Calculated properties

formula, symmetry, functional, result
NaP₁₅, P1̄, r2SCAN+rVV10, hole mass (at 9° from [110]) 1.5 m_e; hole mass (at 6° from [1−1−1]) 2.0 m_e; hole mass (at 16° from [1−11]) 8.8 m_e
MgAg₂Al₂, C2/m, DFT (r2SCAN), shear modulus 28.7 GPa; Young's modulus 77.2 GPa; Poisson ratio 0.35; density 5.61 g/cm³; hydrostatic bulk modulus 81.5 GPa; universal anisotropy index 3.3
La₂Cu₃Ag, Fmmm, DFT (r2SCAN), permittivity at 633 nm (ε1) -11; permittivity at 633 nm (ε2) 6.6
CsPdPu₂S₄, Cmcm, DFT (r2SCAN), spin polarisation of current 71 %
CsRhMo2O8, C2/m, DFT (r2SCAN), energy above hull 0.0 meV/atom; cohesive energy 5.27 eV/atom; density 4.18 g/cm³
Al₂SiSe, I4̄2d, DFT (r2SCAN), nearest neighbours (Al–Si) 2.41 Å; nearest neighbours (Al–Se) 2.55 Å
RbK₃ZnSb₂, P6₃/mmc, r2SCAN+rVV10, volume 39.2 Å³ per atom
Rb₂ZrCl₄F₂, C2/m, r2SCAN+rVV10 shifted to the HSE06 gap, refractive index at 589 nm (at 49° from c) 1.65; refractive index at 589 nm (at 38° from a) 1.75; refractive index at 589 nm (along b) 1.76
Y3Ge2S, Immm, DFT (r2SCAN), nearest neighbours (Y–S) 2.85 Å; nearest neighbours (Y–Ge) 2.88 Å
BiCoPa₂O₈, I4̄, r2SCAN+U, largest spin moment within a sphere 2.94 μB
NH₄Sb₄F₁₃, I4̄, DFT (r2SCAN), quadrupole coupling size (H) 0.214 MHz; highest NQR line (H) 0.161 MHz; field gradient Vzz (Sb) -36.5 ×10²¹ V/m²; field gradient's asymmetry (Sb) 0.08; quadrupole coupling size (Sb) 479 MHz; highest NQR line (Sb) 144 MHz
RbGa(SeO4)2, C2/m, DFT (r2SCAN), mean Bader basin volume (Rb) 26.5 Å³; mean Bader basin volume (Ga) 6.8 Å³; mean Bader basin volume (Se) 8.3 Å³; mean Bader basin volume (O) 15.8 Å³